First-principles data

With transition-state theory on r2SCAN+rVV10, we obtain for the reaction O-H* + Ru(tmm)(CO)3 → O-Ru(CO)3(tmm·H)* (Ru(tmm)(CO)3 = tricarbonyl(trimethylenemethane)ruthenium) at a full inhibitor layer of 3-hexyne (bound by hexyne + H* → C6H11*; 3.0 per nm²) on hydroxylated monoclinic ZrO$_2$($\bar{1}$11) facet bearing 4.5 bridging OH groups per square nanometer (1.33 nm² cell, gas at 10 Pa) (remark: not checked against measurements; a higher saddle may lie on the way; with estimated vibrations) an Arrhenius activation energy for reaction from the adsorbed state (250 °C) of 3.45 eV, a log10(ν / s⁻¹) of the reaction out of the adsorbed state at 250 °C of 13.2, a base-10 logarithm of the unimolecular rate constant from the adsorbed state in s⁻¹ at 250 °C of -20.0, a base-10 logarithm of the reverse rate coefficient in s⁻¹ at 250 °C of 6.4 and a log10 of the one-way (forward) rate per site in s⁻¹ at 250 °C, with no reverse reaction of -30.0. With transition-state theory on optB88-vdW//r2SCAN+rVV10, we obtain for the reaction O-H* + MoCl5 → O-MoCl4* + HCl at a full inhibitor layer of 1,3-dimethylimidazol-2-ylidene (bound by IMe + H* → C5H9N2*; 0.7 per nm²) on amorphous SiO2 with 4.1 OH per nm² (1.45 nm² cell, gas at 10 Pa) (remark: not checked against measurements; one patch of a glass that a learned potential made; the slab has a lower form; with estimated vibrations) an Arrhenius activation energy for reaction from the adsorbed state (400 °C) of 1.81 eV, a base-10 logarithm of the unimolecular rate constant from the adsorbed state in s⁻¹ at 400 °C of -0.3, a base-10 logarithm of the reverse rate coefficient in s⁻¹ at 400 °C of 9.9 and a log10 of the reactive sticking coefficient at 400 °C of -2.0. With transition-state theory on r2SCAN+rVV10, we obtain for the reaction C4H4N* + H2 → pyrrole + H* at a full inhibitor layer of pyrrole (bound by pyrrole → C4H4N* + ½ H2; 4.6 per nm²) on bare Mo(110) (1.54 nm² cell, gas at 10 Pa) (remark: this method missed its lab check on layers' densities and losses; a higher saddle may lie on the way) an Arrhenius activation energy for reaction from the adsorbed state (250 °C) of 0.63 eV, a log10(ν / s⁻¹) of the reaction out of the adsorbed state at 250 °C of 10.9, a base-10 logarithm of the unimolecular rate constant from the adsorbed state in s⁻¹ at 250 °C of 4.9, a base-10 logarithm of the reverse rate coefficient in s⁻¹ at 250 °C of 4.5 and a log10 of the reactive sticking coefficient at 250 °C of -8.0. Calculations on the reaction Ru(EtCp)2 → C14H17Ru* + H* (by C-H scission; Ru(EtCp)2 = bis(ethylcyclopentadienyl)ruthenium) at a full inhibitor layer of HCOOH (bound by HCOOH → CHO2* + ½ H2; 7.6 per nm²), less one molecule per cell, on Ru (0001), bare (1.57 nm² cell, gas at 10 Pa) with transition-state theory on r2SCAN+rVV10 (remark: not checked against measurements; an unconfirmed saddle; with estimated vibrations) yield an Arrhenius activation energy for reaction from the adsorbed state (250 °C) of 1.16 eV, a log10(ν / s⁻¹) of the reaction out of the adsorbed state at 250 °C of 12.8, a base-10 logarithm of the unimolecular rate constant from the adsorbed state in s⁻¹ at 250 °C of 1.7, a base-10 logarithm of the reverse rate coefficient in s⁻¹ at 250 °C of 11.9 and a log10 of the reactive sticking coefficient at 250 °C of -9.1. With transition-state theory on HSE06-D3(BJ)//r2SCAN+rVV10, we obtain for the reaction O-H* + Ru(EtCp)2 → O-Ru(EtCp)* + EtCpH (Ru(EtCp)2 = bis(ethylcyclopentadienyl)ruthenium) at a full inhibitor layer of (dimethylamino)trimethylsilane (bound by SiMe3(NMe2) + H* → SiC3H9* + C2H7N; 2.5 per nm²), less one molecule per cell, on amorphous HfO2 with 6.7 OH per nm² (1.19 nm² cell, gas at 10 Pa) (remark: not checked against measurements; from a constrained structure, not a true saddle; one patch of a glass that a learned potential made; with estimated vibrations) an Arrhenius activation energy for reaction from the adsorbed state (250 °C) of 2.66 eV, a base-10 logarithm of the unimolecular rate constant from the adsorbed state in s⁻¹ at 250 °C of -13.1, a base-10 logarithm of the reverse rate coefficient in s⁻¹ at 250 °C of 8.4 and a log10 of the reactive sticking coefficient at 250 °C of -20.4. Calculations on the reaction N-H* + MoO2Cl2 → N-MoO2Cl* + HCl at a full inhibitor layer of 1,2,4-triazole (bound by triazole + NH2* → C2H2N3* + NH3; 3.4 per nm²) on a-Si$_3$N$_4$ slab terminated by NH$_2$ (4.3 nm⁻²) and NH (4.3 nm⁻²) (1.16 nm² cell, gas at 10 Pa) with transition-state theory on optB88-vdW//r2SCAN+rVV10 (remark: not checked against measurements; its edge-sharing tetrahedra may be unusually reactive; one patch of a glass that a learned potential made; the slab has a lower form; with estimated vibrations) yield an Arrhenius activation energy for reaction from the adsorbed state (400 °C) of 1.74 eV, a base-10 logarithm of the unimolecular rate constant from the adsorbed state in s⁻¹ at 400 °C of 0.2 and a log10 of the reactive sticking coefficient at 400 °C of -8.0. Calculations on the reaction HfI4 → HfI3* + I* at a full inhibitor layer of butanethiol (bound by BuSH → C4H9S* + ½ H2; 6.1 per nm²) on Cu (111), bare (1.48 nm² cell, gas at 10 Pa) with transition-state theory on optB88-vdW//r2SCAN+rVV10 (remark: not checked against measurements; a higher saddle may lie on the way; an inhibitor lifts off the surface, over an unknown barrier; an unconfirmed saddle; includes a rearrangement of the surface; the inhibitors move aside, over an unknown barrier; with estimated vibrations) yield an Arrhenius activation energy for reaction from the adsorbed state (250 °C) of 1.96 eV, a base-10 logarithm of the unimolecular rate constant from the adsorbed state in s⁻¹ at 250 °C of -6.1 and a log10 of the reactive sticking coefficient at 250 °C of -19.5. Calculations on the reaction [C5H7O2]* + HfCl4 → Cl* + [C5H7O2]HfCl3* at a full inhibitor layer of acetylacetone (enol) (bound by Hacac → C5H7O2* + ½ H2; 2.7 per nm²), less one molecule per cell, on Co (0001), bare (1.47 nm² cell, gas at 10 Pa) with transition-state theory on r2SCAN+rVV10 (remark: not checked against measurements; a higher saddle may lie on the way; from a constrained structure, not a true saddle; with estimated vibrations) yield an Arrhenius activation energy for reaction from the adsorbed state (250 °C) of 0.36 eV, a log10(ν / s⁻¹) of the reaction out of the adsorbed state at 250 °C of 13.1, a base-10 logarithm of the unimolecular rate constant from the adsorbed state in s⁻¹ at 250 °C of 9.6, a base-10 logarithm of the reverse rate coefficient in s⁻¹ at 250 °C of 10.6 and a log10 of the one-way (forward) rate per site in s⁻¹ at 250 °C, with no reverse reaction of 4.1. Calculations on the reaction GeH4 → GeH3* + H* on buckled-dimer p(2×2) phase of the clean (100) face of germanium (1.28 nm² cell, gas at 10 Pa) with transition-state theory on rev-vdW-DF2//r2SCAN+rVV10 (remark: this method missed its lab check on sticking probabilities; a lower path may exist) yield an Arrhenius activation energy for reaction from the adsorbed state (250 °C) of 0.54 eV, a base-10 logarithm of the unimolecular rate constant from the adsorbed state in s⁻¹ at 250 °C of 7.0, a base-10 logarithm of the reverse rate coefficient in s⁻¹ at 250 °C of -0.9 and a log10 of the one-way (forward) rate per site in s⁻¹ at 250 °C, with no reverse reaction of -1.2. With transition-state theory on r2SCAN+rVV10, we obtain for the reaction [C4H9S]* + HfCl4 → Cl* + [C4H9S]HfCl3 at a full inhibitor layer of butanethiol (bound by BuSH → C4H9S* + H*; 5.1 per nm²) on bare C54-TiSi2(001) (1.57 nm² cell, gas at 10 Pa) (remark: not checked against measurements; a higher saddle may lie on the way; from a constrained structure, not a true saddle; other bonds change too; the slab has a lower form; with estimated vibrations) an Arrhenius activation energy for reaction from the adsorbed state (250 °C) of 2.52 eV, a log10(ν / s⁻¹) of the reaction out of the adsorbed state at 250 °C of 11.9, a base-10 logarithm of the unimolecular rate constant from the adsorbed state in s⁻¹ at 250 °C of -12.4, a base-10 logarithm of the reverse rate coefficient in s⁻¹ at 250 °C of -2.7 and a log10 of the reactive sticking coefficient at 250 °C of -26.1. With transition-state theory on r2SCAN+rVV10, we obtain for the reaction O-H* + HfCl4 → O-HfCl3* + HCl at a full inhibitor layer of bis(dimethylamino)dimethylsilane (bound by SiMe2(NMe2)2 + H* → SiC4H12N* + C2H7N; 3.1 per nm²) on amorphous Ta$_2$O$_5$ surface with an OH density of 4.7 nm⁻² (1.27 nm² cell, gas at 10 Pa) (remark: not checked against measurements; an unconfirmed saddle; one patch of a glass that a learned potential made; the slab has a lower form; with estimated vibrations) an Arrhenius activation energy for reaction from the adsorbed state (250 °C) of 1.08 eV, a log10(ν / s⁻¹) of the reaction out of the adsorbed state at 250 °C of 10.8, a base-10 logarithm of the unimolecular rate constant from the adsorbed state in s⁻¹ at 250 °C of 0.4 and a log10 of the reactive sticking coefficient at 250 °C of -13.0. Calculations on the reaction butanal → C4H7O* + H* (by C-H scission, on the surface's metal atoms) on bare TiN(100) (1.16 nm² cell, gas at 10 Pa) with transition-state theory on optB88-vdW//r2SCAN+rVV10 (remark: r2SCAN+rVV10 missed its lab check on sticking probabilities) yield an Arrhenius activation energy for reaction from the adsorbed state (250 °C) of 0.93 eV, a base-10 logarithm of the unimolecular rate constant from the adsorbed state in s⁻¹ at 250 °C of 4.6, a base-10 logarithm of the reverse rate coefficient in s⁻¹ at 250 °C of 4.5 and a log10 of the reactive sticking coefficient at 250 °C of -1.3.